First-principles data

r²SCAN run on Ti10Ge6C (P-31m) finished: ε″ (interband, 3 eV) = 13, ε″ (interband, 5 eV) = 12
r²SCAN run on Zn3Pd2Ba (Cmcm, orthorhombic) finished: ε″ (interband, 3 eV) = 8.2, ε″ (interband, 5 eV) = 4.7
r²SCAN run on Mo7Nb (P4/mmm, tetragonal) finished: ε″ (interband, 0.5 eV) = 49, ε″ (interband, 0.75 eV) = 26, ε″ (interband, 1 eV) = 25, ε″ (interband, 1.25 eV) = 27, ε″ (interband, 1.5 eV) = 32, ε″ (interband, 2 eV) = 29
r²SCAN run on CuZr2Sc (P4mm, tetragonal) finished: ε″ (interband, 3 eV) = 12, ε″ (interband, 5 eV) = 8.7